When the reaction [C2H3O2]* + MoO2(acac)2 → acac* + [C2H3O2]MoO2(acac)* (MoO2(acac)2 = bis(acetylacetonato)dioxomolybdenum) at a full inhibitor layer of acetic acid (bound by AcOH + OH* → C2H3O2* + H2O; 5.4 per nm²) on a-Al2O3 slab with 7.2 surface OH per nm² (1.11 nm² of surface per supercell) is calculated with optB88-vdW//r2SCAN+rVV10 (remark: not checked against measurements; a higher saddle may lie on the way; from a constrained structure, not a true saddle; one patch of a glass that a learned potential made; the reference layer relaxed to a lower form; the slab has a lower form), the TS energy relative to separated reactants is 1.60 eV.
When the reaction [C6H6N]* + Hf(NMe2)4 → NMe2* + [C6H6N]Hf(NMe2)3 (Hf(NMe2)4 = tetrakis(dimethylamido)hafnium) at a full inhibitor layer of aniline (bound by aniline + OH* → C6H6N* + H2O; 4.6 per nm²) on surface-hydroxylated (-111)-oriented monoclinic HfO2 carrying 2.3 terminally bound and 2.3 bridged OH per nm² (1.31 nm² slab cell, gas phase at 10 Pa) is calculated with transition-state theory on HSE06-D3(BJ)//r2SCAN+rVV10 (remark: not checked against measurements; from a constrained structure, not a true saddle; with estimated vibrations), the Arrhenius activation energy referenced to the adsorbed state at 250 °C is 7.82 eV, the log10 of the forward rate constant from the adsorbed state (s⁻¹) at 250 °C is -68.8 and the log10 of the reactive sticking probability at 250 °C is -82.3.